Q: What does HSE03+SOC give for tetragonal ordered Al₀.₅Ga₀.₅N (space group P4/mmm, tetragonal)?
A: The calculated smallest direct gap is 3.398 eV.

Task: estimate the HSE06@PBE result for rhombohedral indium gallium oxide (InGaO₃) (space group R3c, rhombohedral).
Answer: calculated smallest direct gap 3.345 eV
Measurements on InGaO3 (β-Ga2O3 type, C2/m) find a band gap of 3.3 eV (approximate).

Q: What does GW (G₀W₀@PBE) give for rhombohedral PbSiP₂ (space group R3m, rhombohedral)?
A: The calculated smallest direct gap is 1.720 eV.

Task: estimate the GW (G₀W₀@PBE) result for wurtzite Si₀.₅Ge₀.₅ (space group P6₃mc, hexagonal) (+1.2% biaxial strain in the (0001) plane).
Answer: calculated smallest direct gap 0.676 eV

Q: What does HSE give for a 2D sheet of ScBi₂SbSe₂Te₄?
A: The calculated smallest direct gap is 1.671 eV.

Task: estimate the mBJ result for trigonal Al₃PAsSb (space group P3m1, trigonal) (+2.25% shear strain between [0001] and [11-20]).
Answer: calculated smallest direct gap 1.353 eV

Task: estimate the GFN1-xTB (tight binding) result for trigonal ordered WS₀.₅Se₁.₅ (space group P3m1, trigonal) (+1% uniaxial strain along [1-100], other dimensions held).
Answer: calculated smallest direct gap 1.588 eV

Task: estimate the GGA-PBE result for monoclinic scandium indium aluminum nitride (Sc₂InAlN₄) (space group P2/m, monoclinic).
Answer: calculated smallest direct gap 1.500 eV

Task: estimate the GGA-PBE result for cubic titanium dioxide (space group Fm3̄m, cubic).
Answer: calculated smallest direct gap 1.844 eV
When TiO2 (anatase, I41/amd) is measured, the smallest direct gap is 3.5 eV.

Q: What does PBE+D3 give for rock-salt NaCl (space group Fm-3m) (-1.5% uniaxial strain along [111])?
A: The calculated smallest direct gap is 5.042 eV.
In experiments on unstrained NaCl (NaCl type, Fm-3m), the band gap is 8.5 eV.

Task: estimate the HSE result for beta-zirconium nitride iodide.
Answer: calculated smallest direct gap 2.741 eV

Q: What does GGA-PBE give for orthorhombic magnesium tin oxide (Mg₃SnO₄) (space group Cmmm, orthorhombic) (on the lattice of Mg3ZnO4)?
A: The calculated smallest direct gap is 0.977 eV.

Q: What does r²SCAN give for tetragonal barium titanium tin oxide (Ba₂TiSnO₆) (space group P4/mmm, tetragonal) (at 4 GPa)?
A: The calculated smallest direct gap is 3.370 eV.

Q: What does HSE give for Ba3ZrSn2O9 (space group P4/mmm)?
A: The calculated smallest direct gap is 3.567 eV.

Task: estimate the GW (G₀W₀@PBE) result for α-gallium nitride (+4.5% biaxial strain in the (0001) plane).
Answer: calculated smallest direct gap 1.771 eV
In the lab, unstrained GaN (P63mc) shows a band gap of 3.3 eV (298 K).

Q: What does r²SCAN give for tetragonal lead hafnium tin oxide (Pb₂HfSnO₆) (space group P4/mmm, tetragonal) (at 5 GPa)?
A: The calculated smallest direct gap is 3.041 eV.